| crystal | system | method | remark | EB(Ni 2p3/2) − EB(substrate Ni 2p3/2) [eV] |
|---|---|---|---|---|
| bare Pnma-NiSi(010) (shortest cell edge along b) | surface Ni atom (bonded to 4 Si, and to Cl of the adsorbate; 0.1 Å above the adsorbate-free surface's top heavy atom; one of 2 alike) beside intact adsorbed PCl3, adsorbed at a surface density of 0.89 × 10¹⁴ per cm² | RPBE ΔSCF on r2SCAN+rVV10 geometries | its lab check passed, but had no case like this; the thin slab distorts; the surface is metastable, as it has a lower form; at best metastable, as a reacted form is lower | -0.77 |